Calculated properties

With r2SCAN, we obtain for Ti3Pt3Al2 (space group P63/mcm) an average imaginary part of the interband relative permittivity (800–2500 nm) of 42.